First-principles data

[r2SCAN] In-Ga-Zn oxide (amorphous, 1:4:1 metal atomic ratio), Ga atom (bonded to 4 O at 1.81 to 1.92 Å) (the lower in coupling of 2 such), defect-free, quenched sample 3 (remark: such values missed their lab check; a learned potential made the glass): ⁷¹Ga quadrupole coupling constant (C_Q) = -19.6 MHz, electric-field-gradient (EFG) asymmetry η = 0.69
[HSE06 on r2SCAN geometries] In-Ga-Zn oxide (amorphous, 2:1:2 metal atomic ratio), Ga atom (bonded to 4 O; 2.31 Å from the defect) at interstitial H (charge -1; as a hydroxyl; nearest metals Ga at 2.3 Å, Zn at 2.4 Å, In at 2.9 Å, Zn at 3.1 Å and In at 3.3 Å) (remark: such values missed their lab check; a learned potential made the glass; the structure isn't a minimum in HSE06; metals trap two of the electrons, and in HSE06 such forms are almost never as stable as charge +1; includes a lasting rearrangement of the glass; the sign means little, as η is near 1): ⁷¹Ga quadrupole coupling constant (C_Q) = 7.6 MHz